First-principles data

Ti5NbC3N3 [P3m1], -3% uniaxial strain along [1-100], other dimensions held
functional: GFN1-xTB (tight binding)
ΔE vs. the undeformed cell: 11.63 meV per atom
uniaxial tensile stress (negative in compression): -14.40 GPa

CaGaPt [Pnma], ε_[100] = -2%, uniaxial
functional: PET-OMat-S (machine-learned potential)
ΔE vs. the undeformed cell: 1.785 meV per atom
uniaxial tensile stress (negative in compression): -1.319 GPa

Ge4Si3Ti [P-43m]
functional: DFT (LDA)
density ρ: 4.019 g cm⁻³
nearest-neighbor distance averaged over all atoms: 2.412 Å
lattice constant a: 5.589 Å
mean Ti-site bond distance (CN = 4): 2.473 Å

Na6GaAlF12 [R-3m], on the lattice of Ag6GaAlF12
functional: DFT-PBEsol
theoretical direct gap Eg,dir: 5.164 eV

Mn3Co3In2N2 [Pmmm]
functional: MACE-MPA-0 (machine-learned potential)
bulk elastic modulus: 147 GPa

AuPdSn2 [P-31m], P = 6 GPa
functional: DFT-PBE
volume per atom: 21.0 A^3/atom

ordered In0.5Ga0.5As0.5Sb0.5 [R3m], in the InGaPSb lattice
functional: DFT (LDA)
D(E) averaged from about 0.2 eV below to about 0.2 eV above EF: 0.113 states/eV per atom

ordered Zr0.5Ti0.5O2 [Pmn2_1], ε_[100] = +3%, uniaxial
functional: PET-MAD-S 1.6 (machine-learned potential)
ΔE vs. the undeformed cell: 7.616 meV per atom
uniaxial tensile stress (negative in compression): 4.316 GPa

FeGe4Ni7O16 [P-1]
functional: PBE+U
largest local spin magnetic moment μ_spin: 3.740 Bohr magnetons

CrN8Ta7 [P-3m1]
functional: DFT-PBE
D(E) averaged from about 0.4 eV below to about 0.4 eV above EF: 0.362 states/eV per atom

HfPtS4 [P2/m], ε_[100] = +1.5%, uniaxial
functional: PET-MAD-S 1.6+D3(BJ) (machine-learned potential)
volume per atom: 20.8 A^3/atom

HfTiO4 [I-4m2], -1% uniaxial strain along [001]
functional: DFT-PBEsol
lowest q = 0 optical phonon frequency ν_opt (minus sign if imaginary): -112.2 cm⁻¹

ordered AlP0.25As0.75 [Amm2], +3.6% shear deformation between [001] and [010]
functional: MACE-MPA-0 (machine-learned potential)
remark: without LO-TO splitting
maximum zone-center phonon frequency (no LO-TO splitting): 384 cm⁻¹

MoNb [I4_1/amd]
functional: WC
remark: doubtful: it includes the strain energy of another functional's geometry
energy relative to the Cmmm ordering: 0.887 meV per atom

InLi [Pm-3m]
functional: DFT-r2SCAN
D(E) averaged from about 0.2 eV below to about 0.2 eV above EF: 0.280 states/eV per atom
average electron speed at the Fermi level: 12.97 10⁵ m/s

GaAs [Pa-3], on the lattice of InAs
functional: DFT-r2SCAN
shear modulus (VRH average): 28.89 GPa
Hill Young's modulus EH: 58.15 GPa
stiffness matrix element C11: 55.13 GPa
stiffness matrix element C12: 1.89 GPa
stiffness matrix element C44: 30.51 GPa
isotropic Poisson ratio (VRH): 0.006
measured: unstrained GaAs (F-43m): Young's modulus = 124 GPa; unstrained GaAs (phase not stated): shear modulus = 46.6 GPa (isotropic average); unstrained GaAs (sphalerite, F-43m): Poisson's ratio = 0.29

zinc-blende gallium mononitride, biaxially strained by +0.8% in the (001) plane
functional: DFT-PBEsol
lowest q = 0 optical phonon frequency ν_opt (minus sign if imaginary): 525.3 cm⁻¹
ε∞ (isotropic average): 5.993
measured: unstrained GaN (zinc blende, F-43m): electronic permittivity = 5.35 (single crystal, 300 K)

AlBNSb [Cm], ε_[010] = -0.75%, uniaxial
functional: DFT-PBEsol
theoretical band gap Eg: 0.00 eV

wurtzite boron nitride
functional: DFT-PBEsol
directional harmonic mean hole mass ⟨1/mh*⟩⁻¹: 0.692 m_e

Ge2NiPd [Pmn2_1], ε_[010] = +1%, uniaxial
functional: DFT-PBE
lattice constant a: 3.478 Å
b: 5.733 Å
c-axis lattice parameter: 6.123 Å
density ρ: 8.442 g cm⁻³
nearest-neighbor distance averaged over all atoms: 2.440 Å
d_min(Ni–first shell): 2.444 Å

zinc-blende aluminum monophosphide [F-43m]
functional: MS2
remark: doubtful: it includes the strain energy of another functional's geometry
energy difference ΔE with respect to the wurtzite phase: -5.93 meV per atom

Ni2Pd [Immm], biaxially strained by -2% in the (010) plane
functional: MEAM (force field)
ΔE vs. the undeformed cell: 6.413 meV per atom
average in-plane normal stress (+ tensile, − compressive): -4.287 GPa

ordered MgS0.25Se0.25Te0.5 [Imm2]
functional: DFT (LDA)
remark: doubtful
directional harmonic mean hole mass ⟨1/mh*⟩⁻¹: 0.605 m_e

ordered Hf0.75Zr0.25N [C2/m]
functional: SCAN
D(E) averaged from about 0.2 eV below to about 0.2 eV above EF: 0.302 states/eV per atom